{"compound": "Ta at the Σ3 (111)[1-10] STGB of Mo (bcc)", "system": "on Mo sites, solute coverage 1.45 atoms/nm²", "method": "r²SCAN", "remark": "the solute's site lies off the boundary plane", "smallest distance between an tantalum atom and any molybdenum atom [Å]": 2.71, "net Bader charge of the Ta solute atom [e]": 0.67, "dilation normal to the GB plane relative to the clean GB [Å]": 0.01}